First-principles data

LDA gives Sn2ScLa2 (Immm) a DOS within ~0.2 eV of E_F of 0.918 states/eV per atom.

HISS+SOC gives CdNi6Ta (P4/mmm) a DOS within ~0.2 eV of E_F of 0.366 states/eV per atom.

LDA gives FeV3Nb2 (R-3m) (under biaxial strain of +3% in the (0001) plane) a DOS within ~0.2 eV of E_F of 0.959 states/eV per atom.

LDA gives CaMgZn2Al (I-4m2) (+0.75% biaxial strain in the (001) plane) a DOS within ~0.2 eV of E_F of 0.497 states/eV per atom.

LDA gives Al6HfY (P-6m2) a DOS within ~0.2 eV of E_F of 0.298 states/eV per atom.

r²SCAN-L gives InAuPd2 (P4/mmm) a DOS within ~0.2 eV of E_F of 0.175 states/eV per atom and an average v_F of 5.867 10⁵ m/s.

LDA gives VScB4 (P6/mmm) a DOS within ~0.2 eV of E_F of 0.194 states/eV per atom, a shear modulus (VRH average) of 257.1 GPa, a Young's modulus (Voigt–Reuss–Hill average) of 578.6 GPa, a second-order elastic constant C11 of 650.0 GPa, a second-order elastic constant C12 of 73.19 GPa and a second-order elastic constant C13 of 106.4 GPa.

LDA gives WTa (Cmmm) a DOS within ~0.2 eV of E_F of 0.671 states/eV per atom and an average v_F of 7.088 10⁵ m/s.

HSE06 gives Zn7Sb (P-6m2) (remark: doubtful) a DOS within ~0.2 eV of E_F of 0.334 states/eV per atom.

r2SCAN predicts that Si4GeSn3 (Pmm2) (under biaxial strain of +1.6% in the (010) plane) has a DOS within ~0.2 eV of E_F of 0.026 states/eV per atom, a total energy per atom referenced to zero strain of 6.072 meV atom⁻¹ and an average in-plane normal stress (+ tensile, − compressive) of 2.310 GPa.

PBEsol+SOC predicts that AlCu2Y (R-3m) has a DOS within ~0.2 eV of E_F of 0.430 states/eV per atom and an average v_F of 5.959 10⁵ m/s.

TM predicts that Sc6Al2CO (Fm-3m) has a DOS within ~0.2 eV of E_F of 0.495 states/eV per atom.